## Ag16MgZn7Si8Se32 in I-4
r2SCANh results
volume: 24 Å³/atom

## Ti2PdN in P63/mmc
r²SCAN results
volume: 13 Å³/atom

## PaSc3 in P-6m2
GGA-PBEsol results
volume: 23 Å³/atom

## Ca2AuSi3 in Fmmm
r²SCAN results
volume: 21 Å³/atom